First-principles data

Formula	Symmetry	System	Functional	Remark	Result
TeOSe	P21/m, #11	P dopant on a Se site (P_Se), substituted fraction x = 1/8	r²SCAN+D3(BJ)	-	lattice constant a 4.329 Å; lattice constant b 3.705 Å; lattice constant c 7.748 Å; mean distance from the doped site to its 2 nearest neighbours 2.541 Å; change in volume per atom -0.415 %
Ni6MoSc	Pmm2, #25	Mn dopant on a Mo site (Mn_Mo), substituted fraction x = 1/4	BEEF-vdW	doubtful: it includes the strain energy of another functional's geometry	substitution energy 0.04 eV
Pt8Sb	I4/mmm, #139	(1 1 0) face, thickness t = 11.9 Å	r²SCAN+SOC	-	density of states within about 0.2 eV of the Fermi level 1.058 states/eV per atom
Hf2Te3	P21/m	(010) surface, 9.7 Å film	SG4	doubtful: it includes the strain energy of another functional's geometry	surface energy 0.72 J/m²
V2ZrHfSe8	C2/m, #12	two-dimensional (2D) nanosheet, 2-layer-thick film	HSE06+D3(BJ)	-	largest spin moment on one atom 1.670 μB
W5Mo7	P2/m	-	vdW-DF3-opt2	-	density of states within about 0.4 eV of the Fermi level 0.596 states/eV per atom
LaIrPtSi2	P4/nmm	(100) surface, 6.3 Å film	N12-SX	-	work function 3.84 eV
GaAuS2	R-3m, #166	(11-20) face, thickness t = 5.4 Å	HSE06	doubtful: the cell's symmetry or starting geometry may have kept it from a lower structure	electron affinity 4.23 eV